Density: calculated and measured

K2Zn3(SeO3)4 (C2/c). Calculations give 3.83 g/cm³ with DFT-r2SCAN and 3.95 g/cm³ with r2SCAN+rVV10. Measurements give 3.89 g/cm³ (calculated from X-ray cell).

OsSbS (P21/c). Calculations give 10.38 g/cm³ with DFT-PBEsol, 10.21 g/cm³ with DFT-r2SCAN and 10.04 g/cm³ with DFT-PBE. Experiment gives 10.35 g/cm³ (arsenopyrite type, 298 K, X-ray density).

RhBi3 (Pnma). Calculations give 11.1 g/cm³ with rev-vdW-DF2, 10.92 g/cm³ with DFT-r2SCAN and 10.78 g/cm³ with DFT-PBE. Measurements give 11.34 g/cm³ (powder, 293 K, annealed at 250 C, immersion in CCl4).

KScMo2O8 (P-3m1). Calculations give 3.3 g/cm³ with r2SCAN+rVV10 and 3.22 g/cm³ with DFT-r2SCAN. Measurements give 3.22 g/cm³ (directly measured density) and 3.21 g/cm³ (X-ray density).